Simulation summary

tetragonal AgPd$_{2}$Se$_{4}$ (I4$_{1}$/amd) by HISS => electronic density of states near the Fermi level (within about 0.4 eV) 0.416 states/eV per atom
trigonal Bi$_{2}$Pd$_{4}$Sr$_{3}$Sb$_{2}$ (P$\bar{3}$m1) by HSE06 => electronic density of states near the Fermi level (within about 0.4 eV) 0.267 states/eV per atom
BaSrMgTaO6 (F-43m) by PBEsol => electronic density of states near the Fermi level (within about 0.4 eV) 0.687 states/eV per atom
cubic Fe$_{4}$BaSb$_{12}$ (Im$\bar{3}$) by PBEsol => electronic density of states near the Fermi level (within about 0.4 eV) 0.745 states/eV per atom, degree of spin polarisation around E$_{F}$ -41.93 %, maximum atom-resolved spin moment 0.495 μ_B
hexagonal Au$_{3}$La (P6$_{3}$/mmc) by optB86b-vdW => electronic density of states near the Fermi level (within about 0.4 eV) 0.394 states/eV per atom
trigonal WTa$_{2}$Se$_{4}$Te$_{2}$ (P3m1), neutral vacant Se site (site 3 of 4), periodic cell with 36 atoms by r2SCAN+rVV10 (remark: doubtful: the cells may differ in a second way, such as a distortion that only some of them made, so their differences needn't come from the stated change) => electronic density of states near the Fermi level (within about 0.4 eV) 0.409 states/eV per atom
orthorhombic NiPt$_{2}$Ta (Pmmn), Nb-on-Ta substitution, 1 of 8 replaced by r2SCAN+SOC => electronic density of states near the Fermi level (within about 0.4 eV) 0.542 states/eV per atom
monoclinic Zr$_{3}$Ni$_{2}$Ge$_{4}$ (C2/m) by rev-vdW-DF2 => electronic density of states near the Fermi level (within about 0.4 eV) 0.508 states/eV per atom
Ba2AuN2 (P-1), neutral N vacancy, 30-atom cell by r2SCAN => electronic density of states near the Fermi level (within about 0.4 eV) 0.481 states/eV per atom
ScPdCu2Ni2 (Imm2) by MS2 => electronic density of states near the Fermi level (within about 0.4 eV) 0.739 states/eV per atom
hexagonal AlCrHfC (P$\bar{6}$m2) by mBEEF => electronic density of states near the Fermi level (within about 0.4 eV) 0.349 states/eV per atom, degree of spin polarisation around E$_{F}$ 7.20 %, maximum atom-resolved spin moment 2.235 μ_B
tetragonal In$_{5}$PdZr (P4/mmm), neutral Zr antisite on the Pd site, periodic cell with 28 atoms by r2SCAN+SOC => electronic density of states near the Fermi level (within about 0.4 eV) 0.456 states/eV per atom
trigonal AuPd$_{2}$Te$_{6}$ (P$\bar{3}$1m), neutral vacant Te site, periodic cell with 27 atoms by LDA (remark: doubtful: the cells may differ in a second way, such as a distortion that only some of them made, so their differences needn't come from the stated change) => electronic density of states near the Fermi level (within about 0.4 eV) 0.468 states/eV per atom
orthorhombic PtNiCoCr (Pmmm) by HSE06 => electronic density of states near the Fermi level (within about 0.4 eV) 0.445 states/eV per atom, degree of spin polarisation around E$_{F}$ 1.02 %, maximum atom-resolved spin moment 3.691 μ_B
hexagonal Rh$_{6}$BaSi$_{4}$ (P$\bar{6}$m2), Ga-on-Si substitution (9-fold site), 1 of 12 replaced by r2SCAN+SOC => electronic density of states near the Fermi level (within about 0.4 eV) 0.370 states/eV per atom
tetragonal disilicon carbide (I$\bar{4}$m2), Ga-on-Si substitution (next to 4 C), 1 of 20 replaced by GFN1-xTB (tight binding) => electronic density of states near the Fermi level (within about 0.4 eV) 0.167 states/eV per atom
tetragonal Co$_{8}$Ru$_{4}$W$_{2}$NbTa (I4mm) by r2SCAN => electronic density of states near the Fermi level (within about 0.4 eV) 0.789 states/eV per atom, mixing enthalpy with respect to P4mm TaWRu$_{2}$Co$_{4}$ and P4mm NbWRu$_{2}$Co$_{4}$ 0.042 meV per atom
tetragonal AgPdY$_{2}$ (P4/mmm), neutral Pd antisite on the Y site, periodic cell with 32 atoms by r2SCAN+SOC => electronic density of states near the Fermi level (within about 0.4 eV) 0.634 states/eV per atom
trigonal InMnMoC (P$\bar{3}$m1) by HSE06 => electronic density of states near the Fermi level (within about 0.4 eV) 0.329 states/eV per atom, degree of spin polarisation around E$_{F}$ 0.62 %, maximum atom-resolved spin moment 3.469 μ_B
tetragonal Ru$_{2}$PuSi$_{2}$ (I4/mmm), Sc-on-Pu substitution, 1 of 5 replaced by LDA => electronic density of states near the Fermi level (within about 0.4 eV) 1.533 states/eV per atom, degree of spin polarisation around E$_{F}$ 63.27 %, total spin moment m$_{s}$ of the cell 19.91 μ_B, maximum atom-resolved spin moment 4.754 μ_B
cubic Zn$_{2}$Pu (Fd$\bar{3}$m) by HSE06 => electronic density of states near the Fermi level (within about 0.4 eV) 0.979 states/eV per atom, degree of spin polarisation around E$_{F}$ 40.98 %, maximum atom-resolved spin moment 5.247 μ_B
La2ScIr4Ga3 (C222), Sr substituting for La, 1 in 6 by r2SCAN => electronic density of states near the Fermi level (within about 0.4 eV) 0.503 states/eV per atom
orthorhombic AlAg (Fmm2), Au-on-Ag substitution (site 2 of 4), 1 of 12 replaced by HSE06 => electronic density of states near the Fermi level (within about 0.4 eV) 0.299 states/eV per atom
hexagonal SnRh$_{2}$Y (P6$_{3}$/mmc), Sb-on-Sn substitution, 1 of 8 replaced by r2SCAN+SOC => electronic density of states near the Fermi level (within about 0.4 eV) 0.702 states/eV per atom
tetragonal SnNiBaGe$_{2}$ (I4mm), Pt-on-Ni substitution, 1 of 5 replaced by PBEsol => electronic density of states near the Fermi level (within about 0.4 eV) 0.377 states/eV per atom
fluorite-type Sn$_{2}$Pt by r2SCAN+SOC => electronic density of states near the Fermi level (within about 0.4 eV) 0.328 states/eV per atom
tetragonal ordered Hf$_{2}$Ge$_{0.5}$Si$_{0.5}$ (I422), neutral vacant Hf site, periodic cell with 24 atoms by vdW-DF-cx => electronic density of states near the Fermi level (within about 0.4 eV) 0.692 states/eV per atom
MgHfCd2 (P4/mmm) by BLYP => electronic density of states near the Fermi level (within about 0.4 eV) 0.478 states/eV per atom
Hf5Ti3C8 (P1), neutral Ti-on-Hf antisite (site 3 of 5), 48-atom cell by r2SCAN+SOC => electronic density of states near the Fermi level (within about 0.4 eV) 0.137 states/eV per atom
tetragonal Ga$_{2}$CuPd$_{4}$Sc (P4/mmm), neutral vacant Cu site, periodic cell with 32 atoms by r2SCAN => electronic density of states near the Fermi level (within about 0.4 eV) 0.487 states/eV per atom
Mo4Co3 (P6/mmm) by r2SCAN => electronic density of states near the Fermi level (within about 0.4 eV) 1.029 states/eV per atom, Hill shear modulus 121.5 GPa, VRH-averaged elastic modulus E 319.1 GPa, C$_{11}$ 438.8 GPa, C$_{12}$ 258.7 GPa, C$_{13}$ 143.8 GPa
tetragonal Al$_{4}$Cu$_{2}$Fe (I4/mmm), Co-on-Cu substitution, 10% Co-doped by PBEsol => electronic density of states near the Fermi level (within about 0.4 eV) 0.504 states/eV per atom